DFT results

According to PBE, the (101) surface of cupric oxide [#131] (7.6 Å thick) has a density of states N(E) averaged over approximately EF ± 0.2 eV of 0.693 states/eV per atom.